Crystal  Symmetry  System  Method  Remark  Result
As + Au system (two neutral atoms in free space)  -  lowest electronic state found, head-on collision, by centre-of-mass energy  scalar-relativistic r2SCAN  not checked against measurements  turning-point distance for a collision energy of 1 eV 1.824 Å; turning-point distance for a collision energy of 3 eV 1.748 Å; turning-point distance for a collision energy of 10 eV 1.599 Å; turning-point distance for a collision energy of 30 eV 1.403 Å; turning-point distance for a collision energy of 100 eV 1.157 Å; turning-point distance for a collision energy of 300 eV 0.926 Å
PtAl  P213  free-standing 1.72 nm thick (110) film, 30 atomic layers, both faces Al-terminated and cut 0.65 Å above the next Al/Pt layer, 300 K, current along [001]  PBEsol + non-self-consistent spin-orbit coupling on rescaled r2SCAN geometries  not checked against measurements  ballistic-limit G/W (chemical potential shift Δμ = -0.2 eV) 6.05 G₀/nm; ballistic-limit G/W (chemical potential shift Δμ = -0.1 eV) 6.02 G₀/nm; ballistic-limit G/W (chemical potential shift Δμ = +0.1 eV) 6.66 G₀/nm; ballistic-limit G/W (chemical potential shift Δμ = +0.2 eV) 5.98 G₀/nm
kingstonite (Rh3S4)  C2/m  r2SCAN structure, axes c < a < b  PBEsol + Boltzmann transport with a constant mean free path  the same calculation in r2SCAN missed its lab check; the mean Hall coefficient's sign depends on the scattering that is assumed  orientationally averaged weak-field ordinary Hall coefficient at 295 K 12.8 ×10⁻¹⁰ m³/C
(NH2 + H)/Si(100)-(2×1) (1 NH2 and 1 H per dimer, all NH2 on the same side of the row)  -  reaction Si-H* + aniline → Si-NHPh* + H2, 1.18 nm² cell, gas at 10 Pa  transition-state theory on HSE06-D3(BJ)//r2SCAN+rVV10  r2SCAN+rVV10 missed its lab check on sticking probabilities; with estimated vibrations  log10 of the net rate per site in s⁻¹ at 150 °C, ignoring competing reactions -15.7; log10 of the net rate per site in s⁻¹ at 250 °C, ignoring competing reactions -13.0; log10 of the net rate per site in s⁻¹ at 350 °C, ignoring competing reactions -11.2; log10 of the net rate per site in s⁻¹ at 450 °C, ignoring competing reactions -9.8